crystal  symmetry  theory  modulus of elasticity in shear [GPa]  modulus of elasticity [GPa]
MgHf2CoNi2Sb3  P3m1  r²SCAN  77  192
Sc2NF2  P-3m1  r²SCAN  50  119
TlBa3In2O3  Pmma  r²SCAN  19  50
NaFeS2  Pna21  r²SCAN  11  29
α-LiAlO2  R-3m  r²SCAN  115  278
Mn5Ti3Ge2O20  P2/c  r²SCAN+U  130  328
pyrite-type ZnS2  -  r²SCAN  41  105
Sc5CN4  I4/m  r²SCAN  139  338
Tb3ZrS6  Pnnm  r²SCAN+rVV10  47  120
TiRuP  P-62m  r²SCAN+rVV10  113  293
BaPr2Cu2  Cmmm  r²SCAN+rVV10  10  26
Cs2Pd3SnSe6  R-3m  r²SCAN+rVV10  15  38
CuPt2VO7  P-1  r²SCAN+U  73  192
ordered Mg0.5Cd0.5Se2  R-3  r²SCAN+rVV10  28  73
CaV6O16  Pm  r²SCAN  32  81
Ti2N2F  C2/c  r²SCAN  67  179